Computed values

According to Boltzmann equation in r2SCAN+U, with Ba's mass set to 87.6, double perovskite Ba$_2$NiMoO$_6$ (temperature: 300, mass of: Ba, mass: 87.6) (remark: without scattering by spins) has a b-axis κ$_L$ at 300 K (r2SCAN+U, phonon BTE, one element's mass altered) of 7.66 W/m-K and a lattice thermal conductivity along the c axis at 300 K (BTE, r2SCAN+U, one element's mass altered) of 7.66 W/m-K. According to Boltzmann equation in r2SCAN+U, with Cu's mass set to 8, tetragonal spinel copper chromite (temperature: 300, mass of: Cu, mass: 8.0) (remark: without scattering by spins) has a b-axis κ$_L$ at 300 K (r2SCAN+U, phonon BTE, one element's mass altered) of 16.73 W/m-K and a lattice thermal conductivity along the c axis at 300 K (BTE, r2SCAN+U, one element's mass altered) of 14.16 W/m-K. According to Boltzmann equation in r2SCAN+U, with Sb's mass set to 47.9, Li4Ni3Ti3Sb2O16 in Cm (temperature: 300, grain: 50, mass of: Sb, mass: 47.9) (remark: without scattering by spins) has a b-axis κ$_L$ at 300 K (r2SCAN+U, phonon BTE, one element's mass altered) of 6.11 W/m-K, a lattice thermal conductivity along the c axis at 300 K (BTE, r2SCAN+U, one element's mass altered) of 5.18 W/m-K and a mean LTC at 300 K and 50 nm grain size from BTE calculations in r2SCAN with a Hubbard U correction after changing one element's atomic mass of 2.89 W/m-K. According to Boltzmann equation in r2SCAN+U, with V's mass set to 31, chromium vanadate-III (temperature: 300, grain: 50, mass of: V, mass: 31.0) (remark: without scattering by spins) has a b-axis κ$_L$ at 300 K (r2SCAN+U, phonon BTE, one element's mass altered) of 27.07 W/m-K, a lattice thermal conductivity along the c axis at 300 K (BTE, r2SCAN+U, one element's mass altered) of 30.88 W/m-K and a mean LTC at 300 K and 50 nm grain size from BTE calculations in r2SCAN with a Hubbard U correction after changing one element's atomic mass of 12.53 W/m-K. According to Boltzmann equation in r2SCAN+U, with Te's mass set to 54, FeCrTeO$_6$ in P4$_2$nm (temperature: 300, mass of: Te, mass: 54.0) (remark: without scattering by spins) has a b-axis κ$_L$ at 300 K (r2SCAN+U, phonon BTE, one element's mass altered) of 24.98 W/m-K and a lattice thermal conductivity along the c axis at 300 K (BTE, r2SCAN+U, one element's mass altered) of 30.62 W/m-K. At the Boltzmann equation in r2SCAN+U, with P's mass set to 121.8 level, LaCrPO$_6$ in Cc (temperature: 300, mass of: P, mass: 121.8) (remark: without scattering by spins) shows a b-axis κ$_L$ at 300 K (r2SCAN+U, phonon BTE, one element's mass altered) of 3.88 W/m-K and a lattice thermal conductivity along the c axis at 300 K (BTE, r2SCAN+U, one element's mass altered) of 2.92 W/m-K. At the Boltzmann equation in r2SCAN+U, with Li's mass set to 63.5 level, LiMnVO$_4$ in Cmcm (temperature: 300, mass of: Li, mass: 63.5) (remark: without scattering by spins) shows a b-axis κ$_L$ at 300 K (r2SCAN+U, phonon BTE, one element's mass altered) of 3.51 W/m-K and a lattice thermal conductivity along the c axis at 300 K (BTE, r2SCAN+U, one element's mass altered) of 4.32 W/m-K. At the Boltzmann equation in r2SCAN+U, with Mo's mass set to 27 level, MgMo$_2$O$_4$ in Fd-3m (temperature: 300, grain: 50, mass of: Mo, mass: 27.0) (remark: without scattering by spins) shows a b-axis κ$_L$ at 300 K (r2SCAN+U, phonon BTE, one element's mass altered) of 40.10 W/m-K, a lattice thermal conductivity along the c axis at 300 K (BTE, r2SCAN+U, one element's mass altered) of 40.10 W/m-K and a mean LTC at 300 K and 50 nm grain size from BTE calculations in r2SCAN with a Hubbard U correction after changing one element's atomic mass of 16.06 W/m-K.